Calculated properties

bare α-quartz SiO2(0001), closed by siloxane bridges, reaction Hf(NEtMe)4 → Hf(NEtMe)3* + NEtMe* (dissociative adsorption), 1.44 nm² cell by ωB97M-V//r²SCAN+rVV10 (remark: not checked against measurements) → precursor-state adsorption energy before reaction (negative = bound) -0.88 eV, energy of reaction from isolated reactants to product, at the best site identified 2.02 eV
reconstructed, F-bearing fluorinated monoclinic HfO₂(1̄11) after substitution of F for O (1.5 O sites per nm², 2 F per site), reaction O(surface) + 2 HF(g) → 2 F(surface) + H2O(g), 1.31 nm² cell by HSE06//r²SCAN+rVV10 (remark: not checked against measurements; a rebuilt layer, which a real surface needn't reach) → integral reaction energy at this coverage, averaged from zero coverage -1.26 eV, average reaction energy from 0.8 per nm² to this coverage -1.34 eV